Simulation summary

According to HSE06, Nb₄Cu₃ [P6/mmm] has an elastic constant C33 of 346.8 GPa, an elastic constant C44 of 66.25 GPa, a Poisson's ratio (Hill average) of 0.342, a longitudinal speed of sound in a polycrystal of 5.415 km/s, a transverse speed of sound in a polycrystal of 2.656 km/s and an elastic Debye temperature of 358.3 K.
According to LDA, ZnScBi [P4/nmm] has a volume of 21.8 Å³ per atom.
At the r2SCAN level, Sr2PtPdPb4 [Amm2] shows a volume of 26.9 Å³ per atom.
According to GW (G0W0@r2SCAN), ordered Sn₀.₅Si₂.₅N₄ [I4̄] has a calculated smallest direct gap of 5.265 eV.